Computed values

| formula | space group | case | lab value | theory | remark | result |
|---|---|---|---|---|---|---|
| aqueous cleavage of the Si-O bond of Si(OH)-O at a corner of the prism Si6O9, on the edge between its two triangles, whose other corners bear H (a cluster model of SiO2) by HF | - | 3 added explicit waters, c(etchant) = 1 mol/L, associative path instead of the lowest path located | - | ωB97M-V/C-PCM//B3LYP-D4 | this method missed its lab check | activation free energy at 25 °C (largest rise from the reactants or any earlier minimum) 65.0 kJ/mol |
| amorphous Ga2O3 | - | Ga atom (bonded to 4 O; 2.52 Å from the defect) at interstitial H (charge -1; as a hydroxyl; nearest metals Ga at 2.5 Å, Ga at 2.5 Å, Ga at 2.6 Å, Ga at 2.7 Å and Ga at 2.7 Å) | - | r2SCAN | such values missed their lab check; a learned potential made the glass; metals trap two of the electrons, and in HSE06 such forms are almost never as stable as charge +1; includes a lasting rearrangement of the glass; the sign means little, as η is near 1 | NQCC C_Q for Ga-71 20.1 MHz; electric-field-gradient (EFG) asymmetry η 0.94 |
| C15 CaPd2 | Fd-3m | r2SCAN structure | - | PBEsol | - | resistivity–mean free path product, constant-λ approximation 13.8 ×10⁻¹⁶ Ω m² |
| amorphous Si3N4 with 4.3×10¹⁴ cm⁻² NH2 and 4.3×10¹⁴ cm⁻² NH | - | inhibitor layer of trimethoxy(phenyl)silane (bound by SiPh(OMe)3 + H* → SiC8H11O2* + CH4O), grafting density 0.9 molecules/nm², 1.16 nm² simulation cell | - | r2SCAN+rVV10 | one patch of a glass that a learned potential made; the slab has a lower form; this layer may not form | slab E_HOMO (vacuum level = 0) -4.60 eV; slab CBM position on the absolute (vacuum) energy scale -1.29 eV |
| monoclinic (P21/c) HfO2 with Al on 3.12% of the cation sites and Ta on 3.12% of the cation sites | - | stress-free, one quasi-random Hf30AlTaO64 cell | - | HSE06 on r2SCAN+rVV10 geometries | not checked against measurements | energy relative to the polar o-phase (Pca2_1) -72.4 meV per formula unit |
| one HF molecule on free-standing pristine monolayer 1H-MoS2 | - | - | - | RPBE-D3(0) on r2SCAN+rVV10 geometries | r2SCAN+rVV10 missed its lab check on the few such cases measured | E_ads (physisorption, negative = bound) -0.150 eV |
| quartz (SiO2) | P3221 | copper substituting for silicon | - | r2SCAN with HSE06 band edges | an unsure finite-size correction; this method missed its lab check on levels | ZPL position for hole capture by a center of charge -2 4.93 eV; relaxation energy for hole capture in charge state -2 0.90 eV; avg. phonon energy (h⁺ capture at q = -2) 94 meV; Huang–Rhys factor S (lower bound, hole capture, q = -2) 9.5; classical nonradiative hole-trapping barrier (defect charge -2 before capture) 4.52 eV; emission bandwidth at 300 K for hole capture by a center of charge -2 0.70 eV |
| one Ir atom on free-standing graphene with a divacancy whose 4 rim atoms are alternately substituted by N and O | - | as adsorbed | - | r2SCAN+rVV10 | this method missed its lab check | distance of the atom from the monolayer mid-plane 0.02 angstrom |
| pristine Mo(110) | - | S atom (bonded to H and C, and to 2 Mo of the surface) of intact adsorbed MeSH, surface concentration Γ = 0.89 nm⁻² | - | r2SCAN ΔSCF on r2SCAN+rVV10 geometries | not checked against measurements; at best metastable, as a reacted form is lower | core-level S 2p3/2 binding-energy shift (relative to S bonded to H and C in gaseous MeSH, after adding the adsorbate-free surface's work function) -0.69 eV; initial-state part of the S 2p3/2 shift (relative to S bonded to H and C in gaseous MeSH, after adding the adsorbate-free surface's work function) 2.81 eV; final-state (screening) part of the S 2p3/2 shift (relative to S bonded to H and C in gaseous MeSH, after adding the adsorbate-free surface's work function) -3.50 eV |
| CO2 on Ru(0001) | - | - | - | optB88-vdW//rev-vdW-DF2 | the same calculation in rev-vdW-DF2 missed its lab check | adsorption energy (negative values indicate binding) -0.45 eV; formation energy taking H2O(g), CH4(g) and H2(g) as reference states 1.42 eV |
| polar orthorhombic (Pca21) HfO2 with Ce on 25% of the cation sites | - | stress-free, one quasi-random Hf24Ce8O64 cell, uniform polarization reversal through the tetragonal structure | - | r2SCAN+rVV10 | the tetragonal structure is distorted | mean anion displacement relative to the cations 0.474 angstrom; mean effective charge of an anion over its switching displacement -1.92 e |
| diamond-cubic Ge | Fd-3m | B on Ge's site next to a vacancy of Ge, at the measured lattice, charge 0, spin 1/2, about Cs symmetry, nucleus: B with 3 Ge at 2.08 Å, part of the defect, 4.39 Å from the atom with the most spin | - | HSE06 | sensitive to the k-mesh; in a test radical the isotropic part was over 25% off the all-electron value | isotropic ¹¹B hyperfine coupling constant 1.49 MHz; b(¹¹B) (A∥ = a + 2b) 0.26 MHz |
| a-Ta2O5 (4.7 OH/nm²) | - | reaction C4H9S* + H2O → BuSH + OH* at a full inhibitor layer of butanethiol (bound by BuSH + OH* → C4H9S* + H2O; 3.1 per nm²), supercell area 1.27 nm², p_gas = 10 Pa | - | transition-state theory on ωB97M-V//r2SCAN+rVV10 | r2SCAN+rVV10 missed its lab check on layers' densities and losses; one patch of a glass that a learned potential made; the slab has a lower form | Arrhenius activation energy of the reaction from the adsorbed state at 250 °C 0.60 eV; log10(k/s⁻¹) from the adsorbed state at 250 °C 7.2; log10 of the reverse rate constant in s⁻¹ at 250 °C 7.2; Arrhenius-form activation energy for release of the gaseous product from the surface at 250 °C 0.76 eV; decadic logarithm of the rate constant for release of the gaseous product from the surface in s⁻¹ at 250 °C 10.9; base-10 logarithm of the reactive sticking coefficient, 250 °C -1.8 |
| cubic NiSi2 | Fm-3m | (310)-oriented surface | NiSi2 (Fm-3m): work function = 5.03 eV | RPBE//rev-vdW-DF2 | not checked against measurements | work function 4.64 eV |
| cubic SrTiO3 | Pm-3m | cubic perovskite, (001)[100] shear, remaining stress components relaxed | - | PBEsol | in r2SCAN the structure is unstable, or nearly so, even before it's strained | τ_true at shear strain γ = 21% 24.5 GPa; τ_true at shear strain γ = 24.5% 27.8 GPa; τ_true at shear strain γ = 28% 30.1 GPa; τ_true at shear strain γ = 31.5% 30.9 GPa; τ_true at shear strain γ = 35% 30.2 GPa |
| amorphous In-Ga-Zn oxide (In:Ga:Zn = 1:3:2) | - | Ga atom (bonded to 4 O at 1.84 to 1.86 Å), defect-free, quenched sample 2 | - | r2SCAN | such values missed their lab check; a learned potential made the glass | NQCC C_Q for Ga-71 13.6 MHz; electric-field-gradient (EFG) asymmetry η 0.43 |
| YNiSi3 | Cmmm | r2SCAN structure, axes a < c < b | - | PBEsol | - | specific Sharvin conductance, (001) plane 0.430 ×10¹⁵ S/m²; specific Sharvin conductance, (100) plane 0.458 ×10¹⁵ S/m²; specific Sharvin conductance, (010) plane 0.225 ×10¹⁵ S/m²; specific Sharvin conductance, (110) plane 0.452 ×10¹⁵ S/m²; specific Sharvin conductance, (101) plane 0.422 ×10¹⁵ S/m²; specific Sharvin conductance, (011) plane 0.424 ×10¹⁵ S/m² |
| borophosphosilicate glass with a 3:2:14 molar ratio of boron to phosphorus to silicon (model composition Si28B6P4O75) | - | reaction P=O + HF → P(F)-OH of one molecule with one P=O bond, at one 1.45 Å bond picked as typical, with the attacked P bonded to O at 1.45, O at 1.57, O at 1.57 and O at 1.58 Å, and the double bond's O to P at 1.45 Å, the 1st of 2 such, before the molecule comes | - | r2SCAN+rVV10 | the glass is a bond-switching model | QTAIM charge of the attacked P center 3.77 e; Bader net atomic charge q(O) of the double-bond oxygen -1.46 e |
| freestanding single layer of puckered SnS missing two neighboring sulfur atoms from one plane | - | - | - | dielectric-dependent range-separated hybrid r2SCAN | an unsure charge correction; such values missed their lab check | (-/2-) charge transition level above the VBM 2.17 eV; (-/2-) charge transition level below the CBM 0.91 eV; vacuum-referenced (-1/-2) charge transition level -3.50 eV |
| bare NiSi (010) substrate (Pnma axes, b < a, c) | - | N atom (in N2; bonded to N, and to Ni of the surface) of reacted N2O (split into N2 (on Ni) and O (on Si)), surface concentration Γ = 0.89 nm⁻² | - | RPBE ΔSCF on r2SCAN+rVV10 geometries | not checked against measurements; the thin slab distorts; the surface is metastable, as it has a lower form; other products may be lower | core-level N 1s binding-energy shift (relative to N bonded to N and O in gaseous N2O, after adding the adsorbate-free surface's work function) -7.37 eV |
| Si-Br bond scission by NH3 in the halogen-etched Si model cluster Si(SiH3)3-Br in water | - | extra explicit waters: 3, etchant: 1 M, mechanism: associative | - | LC-ωPBE-D3(BJ)/SMD//B3LYP-D4 | this method missed its lab check; the change with temperature is unreliable | log10(k_Eyring/s⁻¹) per bond at 80 °C with 1 mol/L etchant 5.0 |
| short-circuited TiN(111)/Pca2_1-HfO2(001)/TiN(111) heterostructure with each electrode terminated by its Ti plane | - | 6 cation layers, rock-salt TiN strained to match the film, abrupt interfaces, single domain, polarization referenced to cubic fluorite | - | RPBE on r2SCAN+rVV10 geometries | not checked against measurements; the film is so thin that its interfaces distort its middle | electric field in the film perpendicular to the interfaces (positive in the polarisation direction) 0.7 MV/cm |
| cubic Y2O3 | Ia-3 | N migration by the vacancy mechanism, path: the lowest for long-range travel, on O's site, paired with a vacancy of O, charge +1 | - | r2SCAN | a rival form or path lies close; not checked against measurements | lowest eigenvalue of the saddle-point elastic dipole tensor relative to the orientation-averaged ground state (positive for lattice expansion) -0.6 eV; middle principal value of the elastic dipole difference between the transition state and the orientational average of the ground state, positive for expansion 4.3 eV; largest eigenvalue of ΔPij = Pij(saddle) − ⟨Pij(ground state)⟩ averaged over orientations (positive for lattice expansion) 9.2 eV |
| gaseous NiOI⁻ | - | triplet, anion of: iodooxonickel | - | r2SCAN-D4//ωB97X-D3(BJ) | the singlet is spin-contaminated, so the true gap is probably about twice this | electronic energy of the singlet state with respect to the triplet state 0.45 eV |
| sinoite (Si2N2O) | - | copper substituting for silicon, charge +1, spin 2, about C1 symmetry, nucleus: N with 2 Si at 1.74 to 1.75 Å and 1 Cu at 1.97 Å, 1.97 Å from the atom with the most spin | - | r2SCAN on HSE06 geometries | in a test radical the isotropic part was over 25% off the all-electron value | ¹⁴N Fermi contact hyperfine constant 19.0 MHz; ¹⁴N anisotropic hyperfine constant b (A∥ = a + 2b) 7.81 MHz |
| bare monoclinic HfO2(-111) slab | - | one impact of a neutral 15 eV Ar atom, incident along the normal, aimed at a point 0.1 Å from the middle of the widest gap between the top atoms, on a line that passes 0.30 Å from O 2.0 Å below the top and 1.78 Å from Hf 1.5 Å below the top, slab at 0 K, at the moment of the greatest force on the projectile | - | r2SCAN molecular dynamics | one trajectory, not a mean | force on the incident particle 17.9 eV/Å; separation between the projectile and its nearest O neighbour 1.88 angstrom; projectile depth below the topmost host atom (negative if above) 0.47 angstrom; E_kin of the projectile 2.38 eV |
| GaN | P63mc | wurtzite structure, under a constant hydrostatic tension of 2 GPa, in shear on (0001) along [1-100], other stresses relaxed, stress and strain counted from the hydrostatic state | - | r2SCAN | on a k-mesh that may miss the band edges | calculated band gap at 17.5% shear strain 1.58 eV; calculated band gap at 21% shear strain 1.44 eV; calculated band gap at 24.5% shear strain 1.31 eV; calculated band gap at 28% shear strain 1.20 eV; calculated band gap at 31.5% shear strain 1.10 eV; calculated band gap at 33.4% shear strain 1.05 eV |
| amorphous In-Zn oxide (In:Zn = 1:3) | - | O atom (bonded to 4 Zn; 3.29 Å from the defect) at interstitial H (charge +1; as a hydroxyl; nearest metals Zn at 2.3 Å, Zn at 2.4 Å, Zn at 2.4 Å, Zn at 2.6 Å and Zn at 2.6 Å) | - | r2SCAN | such values missed their lab check; a learned potential made the glass | C_Q (e²qQ/h) of ¹⁷O -1.31 MHz; electric-field-gradient (EFG) asymmetry η 0.81 |
| AlN(10-10), starting from the clean surface, with 2.2 N per nm² each exchanged for 3 F | - | A = 0.93 nm² per surface cell | - | r2SCAN+rVV10 | - | number of broken back bonds per cell 0.0 |
| isolated neutral W–Os atom pair | - | in the lowest electronic state located | - | scalar-relativistic r2SCAN | - | energy difference ΔE between the second-lowest and lowest electronic configurations found at a separation of 1.1 Å 0.26 eV; energy difference ΔE between the second-lowest and lowest electronic configurations found at a separation of 1.2 Å 0.13 eV; energy difference ΔE between the second-lowest and lowest electronic configurations found at a separation of 1.3 Å 0.10 eV; energy difference ΔE between the second-lowest and lowest electronic configurations found at a separation of 1.4 Å 0.31 eV; energy difference ΔE between the second-lowest and lowest electronic configurations found at a separation of 1.5 Å 0.32 eV; energy difference ΔE between the second-lowest and lowest electronic configurations found at a separation of 1.6 Å 0.33 eV |
| low-density a-InGaZnO4 model with ρ = 5.53 g·cm⁻³ | - | O atom (bonded to 2 In and 1 Ga; 3.37 Å from the defect) at interstitial H (charge +1; as a hydroxyl; nearest metals Zn at 2.4 Å, Ga at 2.6 Å, Ga at 2.6 Å, In at 3.1 Å and Zn at 3.2 Å) | - | HSE06 on r2SCAN geometries | such values missed their lab check; a learned potential made the glass | C_Q (e²qQ/h) of ¹⁷O 5.60 MHz |
| gas-phase ion-pair formation e⁻ + ZnH(NHtBu) → ZnH⁻ + NHtBu⁺ (rearranged) + e⁻ | - | - | - | B2GP-PLYP-D3(BJ)//ωB97X-D3(BJ) | not checked against measurements | thermodynamic threshold (T = 0 K) 7.60 eV |